DFT results

crystal & method & remark & result \\
\hline
GeSbTeS glass (atomic ratio Ge:Sb:Te:S = 43:5:44:8) & r2SCAN with HSE06's shift & a learned potential made the glass; this method failed a lab check: Tauc gap, between like materials & calculated E$_{Tauc}$ 0.421 eV \\
amorphous As29Sb22Se30Te19 & r2SCAN with HSE06's shift & a learned potential made the glass; this method failed a lab check: Tauc gap, between like materials & calculated E$_{Tauc}$ 0.977 eV \\
amorphous Si55Ba40Mg5 oxide & r2SCAN with HSE06's shift & a learned potential made the glass & calculated E$_{Tauc}$ 6.19 eV; refractive index at a wavelength of 633 nm 1.668 \\